Simulation summary

r²SCAN+rVV10 gives the band of the bend of SiH bonded to three Si (2 modes per cell) at the reacting site before the step SiH2Cl* → SiH* + HCl(g) (at two bonded surface atoms (Ge-SiH2Cl and Ge-H)) on otherwise H-passivated (110) surface of Si (in-plane cell area of 1.3 nm²) (remark: not checked against measurements; this method's intensities are noisy on Si and Ge, and weak ones by twofold or more) an IR intensity per cell with the field normal to the surface of 1.7 km/mol.
PBEsol predicts that the band of the skeletal bend at N bonded to two C and Hf (mixed with the skeletal bend at Hf bonded to five N; the higher in wavenumber of 2 such; 2 modes per cell) at the reacting site after the step N-H* + Hf(NEtMe)4 → N-Hf(NEtMe)3* + HNEtMe on (101)-oriented alpha-cristobalite SiO₂ with 4.9 surface NH₂ sites per nm² (in-plane cell area of 1.6 nm²) (remark: not checked against measurements; one of several forms of this termination; the product may have lower forms) has an IR intensity per cell with the field normal to the surface of 15 km/mol.